DFT results

HSEsol predicts that NiPt2Co (No. 25) has a theoretical bandgap of 0.00 eV.

HSE predicts that Cu4NiRu (No. 123) has a theoretical bandgap of 0.00 eV.